DFT results

[rev-vdW-DF2//r²SCAN+rVV10] non-crystalline InGaZnO4 with 6.9 surface OH groups per square nanometer, reaction O-H* + Hf(NMe2)4 → O-Hf(NMe2)3* + HNMe2 (Hf(NMe2)4 = tetrakis(dimethylamido)hafnium) at a full inhibitor layer of aniline (bound by aniline + OH* → C6H6N* + H2O; 4.3 per nm²), less one molecule per cell,, 1.16 nm² supercell (remark: not checked against measurements; one patch of a glass that a learned potential made; the slab has a lower form): TS energy relative to separated reactants = 0.23 eV, activation energy from the adsorbed state = 1.04 eV, ΔE‡ shift of the TS level by the inhibitor (inhibited − uninhibited, best site on each) = 1.86 eV, reaction energy to the adsorbed products, relative to the separated reactants = -0.44 eV, overall reaction energy, separated reactants to separated products = -0.58 eV
[RPBE ΔSCF on r²SCAN+rVV10 geometries] pristine (001) facet of C54-type TiSi2, surface Si atom (bonded to 2 Si and 4 Ti, and to Co of the adsorbate; level with the adsorbate-free surface's top heavy atom; one of 2 alike) beside intact adsorbed CoCp2, at a coverage of 0.64/nm² (remark: its lab check passed, but had no case like this; the thin slab distorts; the surface is metastable, as it has a lower form; partly dissociated, with a bond stretched by over 18%): BE(Si 2p3/2) relative to the Fermi edge with single-line experimental calibration = 99.16 eV, XPS chemical shift of Si 2p3/2 from the substrate component = 0.09 eV
[optB88-vdW//PBE0-D3(BJ)] gas-phase reaction Ti2F8 → 2 TiF4 (remark: not checked against measurements): dissociation enthalpy (T = 298 K) = 22.1 kJ mol⁻¹
[DD-PBE0] O2 molecule at an interstitial site in amorphous InGaZnO with an In:Ga:Zn ratio of 1:3:6 (remark: a learned potential made the glass; not checked against measurements, and a related check on crystals missed): standard deviation of the (0/-2) charge transition level across sites adjacent to voids = 0.30 eV, standard deviation of the (0/-1) charge transition level across sites adjacent to voids = 0.33 eV, standard deviation of the (-1/-2) charge transition level across sites adjacent to voids = 0.39 eV
[LC-ωPBE-D3(BJ)/SMD//B3LYP-D4] aqueous cleavage of the Si-H bond of Si(NH2)3-H (a cluster model of hydrogen-rich nitride or polysilazane) by water, associative reaction in pure water with 3 more waters included explicitly, alternative to the lowest route found (remark: this method missed its lab check): Δ‡G at 25 °C (greatest increase from the reactants or any preceding local minimum) = 101.0 kJ mol⁻¹
[HSE06] O interstitial in amorphous In-Ga-Zn-O (In:Ga:Zn = 3:1:1), site hosting a peroxide anion at net defect charge 0, cation–O distances 1.97 Å (Ga) and 2.19 Å (In) for one atom, 2.01 Å (Zn) and 2.20 Å (In) for the other (remark: a learned potential made the glass; not checked against measurements, and a related check on crystals missed; a single hole may be bound too weakly; one site in one model; a lower form of another sort isn't counted): charge-state transition level (−1/0) under the CBM = -0.33 eV, charge-state transition level (−2/−1) under the CBM = 1.08 eV, charge-state transition level (−1/0) referenced to the VBM = 2.32 eV, charge-state transition level (−2/−1) referenced to the VBM = 0.92 eV
[HSE06 on r²SCAN geometries] GaAs (space group F-43m), Mg on Ga's site at the As core of the perfect 60° dislocation, Burgers vector 1/2⟨110⟩, line along ⟨110⟩, glide plane (111), core structure: glide set, with a 5/7 ring and a single period, one defect per 16.0 Å of line (remark: not checked against measurements; includes the potential of a charged line, which depends on the cell): charge transition level ε(+1/-1) at the dislocation core, relative to the bulk VBM = 0.54 eV
[PBE0-D3(BJ)/SMD//B3LYP-D4] acid attack by aqueous H3O⁺ that hydrolyzes the Si-O bond of the Si oxynitride model cluster Si(NHSiH3)(OSiH3)(OH)-OSiH3, 1 M etchant, 3 more waters treated explicitly, associative channel (remark: this method missed its lab check): free energy of the Si–O bond-breaking transition state TS4 relative to the isolated reactants at 25 °C = 62.3 kJ mol⁻¹, ΔG of the product complex vs. separated reactants (25 °C) = 40.0 kJ mol⁻¹
[PBEsol ΔSCF on r²SCAN+rVV10 geometries] pristine Rh(111), surface Rh atom (bonded to 9 Rh, and to Ta of the adsorbate; 0.2 Å above the adsorbate-free surface's top heavy atom) beside reacted Ta(NMe2)5 (split into C8H24N4Ta (on Rh) and C2H6N (on Rh)), at a coverage of 1.01/nm² (remark: its lab check passed, but had no case like this; other products may be lower): BE(Rh 3d5/2) relative to the Fermi edge with single-line experimental calibration = 307.06 eV, XPS chemical shift of Rh 3d5/2 from the substrate component = -0.15 eV
[ωB97X-D3(BJ)] gaseous Fe(CO)3(OH2), name: aquatricarbonyliron: Hirshfeld charge of the iron atom = 0.01 e, minimum Hirshfeld charge on a single CO ligand = -0.10 e, most positive Hirshfeld charge on a single CO ligand = -0.07 e, Hirshfeld charge on the aqua ligand = 0.25 e, Hirshfeld spin density on Fe = 2.00, min. Hirshfeld spin pop., single carbonyl ligand = -0.02
[optB88-vdW//r²SCAN+rVV10] bare TiN(100) slab, full inhibitor layer of aniline (bound by aniline → C6H6N* + ½ H2), surface cell area 1.78 nm², 4.5 molecules nm⁻² (remark: r2SCAN+rVV10 missed its lab check on layers' densities and losses; its electronic state is in doubt): average ΔE of reaction per molecule = -1.23 eV, reaction energy for reinstating the most weakly bound molecule in the layer = -1.26 eV
[ωB97M-V/SMD//B3LYP-D4] Si–O bond cleavage in SiH3–OSiH3 (HSQ cluster model) by HF in aqueous solution, 1 M etchant, 3 more waters treated explicitly, associative channel (remark: this method missed its lab check; the change with temperature is unreliable): Δ‡G at 80 °C (greatest increase from the reactants or any preceding local minimum) = 61.8 kJ mol⁻¹, log10 k (Eyring, per bond, k in s⁻¹, 80 °C, 1 M etchant) = 3.7
[r2SCAN] Hf0.5Zr0.5O2 in space group Pca2₁ (No. 29), (111) layer under equibiaxial strain of 0%, one Hf16Zr16O64 special quasi-random cell, domain-wall-free polarization reversal through the tetragonal phase (remark: the same calculation in r2SCAN+rVV10 missed its lab check; real films switch at far lower fields): intrinsic E_c from the steepest slope of the path (forward) = 14.7 MV/cm, backward intrinsic coercive field (maximum-slope estimate from the switching path) = 14.8 MV/cm
[ωB97X-D3(BJ)] gaseous CH3N(CH3)Si(CH3)2SiH2CH3: net dipole moment = 1.18 D
[rev-vdW-DF2] gaseous Zn(hfac)2, from the crystal with space group C2/c, 4 formula units per primitive cell, an ordered model of a disordered crystal: permanent electric dipole moment (μ) = 0.03 D, lowest harmonic frequency = 10 cm⁻¹, mean Zn–O bond distance = 1.954 Å
[scalar-relativistic MP2] isolated neutral Li–Cl atom pair, lowest unrestricted SCF solution located (remark: less sure, as one determinant describes the pair poorly; unlike r2SCAN's): net number of unpaired electrons at 0.1 Å = 0.00
[rev-vdW-DF2] Cp overlayer on the mixed Al/Rh-terminated (110) face of RhAl, surface cell area 1.01 nm² (remark: not checked against measurements): mean reaction energy per adsorbate for forming the adlayer from CH4(g) and H2(g), at 1.0 nm⁻² = 4.88 eV, mean reaction energy per adsorbate for forming the adlayer from CH4(g) and H2(g), at 2.0 nm⁻² = 4.86 eV, mean reaction energy per adsorbate for forming the adlayer from CH4(g) and H2(g), at 3.0 nm⁻² = 5.01 eV, mean reaction energy per adsorbate for forming the adlayer from CH4(g) and H2(g), at 4.0 nm⁻² = 5.21 eV
[harmonic transition-state theory on rev-vdW-DF2] cyclo[CH(SiCl)CHCHCHCH]* decomposition to adsorbed cyclopentadienyl and SiCl* over Ni-terminated δ-Ni2Si(100) (indexed with b < a < c) (remark: this method missed its lab check on barriers): log10(k_f/s⁻¹) at 200 °C = 6.6, log10(k_f/s⁻¹) at 300 °C = 7.8, log10(k_f/s⁻¹) at 400 °C = 8.7, common logarithm of the rate constant of the back reaction in s⁻¹ per site, at 300 °C and unit coverages = 7.6
[ωB97M-V//ωB97X-D3(BJ)] gaseous TaO(NH2)2, name: diamidooxotantalum: E(cation//cation) − E(cation//neutral) = -0.46 eV, E(anion//anion) − E(anion//neutral) = -0.03 eV
[RPBE//rev-vdW-DF2] N/TiSi(210) (atomic adlayer, Si-terminated substrate, b < c < a), surface cell area 0.97 nm² (remark: not checked against measurements): average formation energy per adsorbate at a coverage of 1.0 nm⁻², relative to gas-phase N2 = -0.73 eV, average formation energy per adsorbate at a coverage of 4.1 nm⁻², relative to gas-phase N2 = -0.72 eV, average formation energy per adsorbate at a coverage of 6.2 nm⁻², relative to gas-phase N2 = -0.63 eV, average formation energy per adsorbate at a coverage of 8.2 nm⁻², relative to gas-phase N2 = -0.57 eV
[PBEsol] Cl substituting for Mo at the coincidence interface of tetragonal MoSi2(110) with Ta-terminated WC-type TaN(0001), one impurity atom per 0.71 nm², near-coincidence match of 4:9 surface cells, in-plane rotation 0.1°, misfit accommodated by straining TaN 2.8% and 2.5% (remark: not checked against measurements; an idealized interface, with no sites tried inside the TaN): lowest segregation energy, referenced to a substitutional site in bulk MoSi2 (negative values favour segregation) = -2.87 eV
[r²SCAN+rVV10//rev-vdW-DF2] SiN(CH3)2 on Si-terminated Mo5Si3(110) (remark: the same calculation in rev-vdW-DF2 missed its lab check): formation energy ΔE_f with respect to gaseous CH4, NH3, SiH4 and H2 = 0.72 eV
[B2GP-PLYP-D3(BJ)//ωB97X-D3(BJ)] dissociative electron ionisation of an isolated PO2Cl molecule into POCl⁺, atomic oxygen and 2 outgoing electrons (remark: not checked against measurements): thermodynamic threshold (T = 0 K) = 15.78 eV
[PBEsol] AlN in the flat-layer P6_3/mmc-type hexagonal structure (planarity imposed), 41.7% of cation sites occupied by Y, 0 GPa, Al28Y20N48 quasirandom supercell, single configuration (remark: not checked against measurements): relative energy with respect to the wurtzite phase = 123.5 meV per formula unit
[PBEsol + non-self-consistent spin-orbit coupling on rescaled r²SCAN geometries] MoP (space group P-6m2), free-standing 0.8 nm thick (0001) film, 5 atomic layers, both faces Mo-terminated, with 5.5 O atoms/nm² adsorbed in an ordered layer on the top face, 300 K, current along [11-20] (remark: not checked against measurements): ballistic electrical conductance per unit transverse length = 6.18 G₀/nm, Sharvin conductance per unit area = 0.607 ×10¹⁵ S/m², Sharvin conductance per unit area relative to the bulk value = 0.967, fraction of bulk conductivity at the same constant scattering time = 0.419
[RPBE ΔSCF on r²SCAN+rVV10 geometries] structurally distorted (100)-oriented cubic TaN with a bare surface, surface Ta atom (bonded to H and 4 N, and to Si of the adsorbate; 0.5 Å below the adsorbate-free surface's top heavy atom; one of 2 alike) beside reacted trisilylamine (split into SiH2 (on N and Ta), 3 × H (on Ta) and H4NSi2 (on N and Ta)), at a coverage of 0.65/nm² (remark: its lab check passed, but had no case like this; the thin slab distorts; the surface is metastable, as it has a lower form; the slab is probably too thin, so it may be 0.4 eV off; other products may be lower): XPS chemical shift of Ta 4f7/2 from the substrate component = -0.80 eV
[r²SCAN+rVV10] Ag adatom on a free-standing 1T-SnS2 monolayer with a nearest-neighbour S divacancy across the layer, one vacancy in the top and one in the bottom face, transition state for permeation through the layer: magnitude of z relative to the sheet midplane = 0.45 Å, Bader charge on the Ag atom = 0.08 e, local magnetic moment on the Ag atom from Hirshfeld partitioning = 0.00 μB, net spin magnetization = 1 μB, nearest-neighbour Ag–S distance = 2.53 Å, nearest-neighbour Ag–Sn distance = 2.59 Å
[r²SCAN-D4//ωB97X-D3(BJ)] gas-phase dissociative ionization e⁻ + NbMe4 → NbMe3 + CH3⁺ + 2 e⁻ (remark: not checked against measurements): thermodynamic threshold (T = 0 K) = 12.88 eV
[RPBE on rescaled r²SCAN geometries] scandium trialuminide (Al3Sc) (space group Pm-3m), freestanding 1.18-nm-thick (111)-oriented thin film, slab of 5 atomic layers, ordered H adlayer (3.5 atoms/nm²) on the top surface, 300 K, transport along [1-21] (remark: not checked against measurements): width-normalized ballistic conductance at ΔE_F = -0.2 eV = 5.58 G₀/nm, width-normalized ballistic conductance at ΔE_F = -0.1 eV = 4.86 G₀/nm, width-normalized ballistic conductance at ΔE_F = +0.1 eV = 5.57 G₀/nm, width-normalized ballistic conductance at ΔE_F = +0.2 eV = 5.65 G₀/nm
[r2SCAN] amorphous In-Ga-Zn oxide (In:Ga:Zn = 2:2:1), 13 non-hydroxyl O atoms (those within 4 Å of the defect) at interstitial H (charge +1; as a hydroxyl; nearest metals Ga at 2.4 Å, Ga at 2.4 Å, In at 2.9 Å, In at 3.1 Å and Ga at 3.1 Å) (remark: not checked against measurements; a learned potential made the glass; without the cell's charged background, about 0.2 eV higher per unit of positive charge): mean initial-state O 1s core-level shift (CLS) in binding energy vs. the same atoms without the defect = 0.16 eV
[r²SCAN with semicore states] amorphous InGaZnO_x (In/Ga/Zn molar ratio 1/2/1), O atom (bonded to 2 Ga and 1 Zn at 1.85 to 1.96 Å), pristine, quenched model 1 (remark: such values missed their lab check; a learned potential made the glass): C_Q(¹⁷O) = 4.71 MHz
[ωB97M-V//ωB97X-D3(BJ)] ZrCl2Br → ZrClBr + Cl (gas phase) (remark: not checked against measurements): bond dissociation energy (BDE) at 0 K = 5.26 eV